hexagonal tantalum(III) nitride (space group P6$_3$/mmc, no. 194) by AM05 => density of states within about 0.2 eV of the Fermi level 0.170 states/eV per atom, mean Fermi velocity 4.441 10⁵ m/s
orthorhombic NiFeB (space group Fmmm, no. 69), (110) slab, film thickness 7.1 Å by WC => density of states within about 0.2 eV of the Fermi level 0.822 states/eV per atom, spin polarisation near the Fermi level -36.93 %, largest spin moment on one atom 2.682 μB
tantalum digermanide, (0001)-oriented film, ca. 9 Å thick by PBEsol => density of states within about 0.2 eV of the Fermi level 0.808 states/eV per atom
rhombohedral SnHf (space group R$\bar{3}$m, no. 166), (11$\bar{2}$0) slab, film thickness 6.4 Å by PBE => density of states within about 0.2 eV of the Fermi level 1.202 states/eV per atom
MnP-type zirconium monotelluride, (100) slab, film thickness 14.8 Å by PBE => density of states within about 0.2 eV of the Fermi level 0.766 states/eV per atom
Nb2Mo3 (space group I4/mmm), (110) surface, 4.5 Å film by r²SCAN => density of states within about 0.2 eV of the Fermi level 1.142 states/eV per atom
trigonal Al$_3$Cu$_2$Ni (space group P$\bar{3}$m1, no. 164), (10$\bar{1}$0) slab, film thickness 14.3 Å by PBE => density of states within about 0.2 eV of the Fermi level 0.264 states/eV per atom
tetragonal dinickel boride (space group I4/mcm, no. 140), (100) slab, film thickness 9.9 Å by PBE => density of states within about 0.2 eV of the Fermi level 0.718 states/eV per atom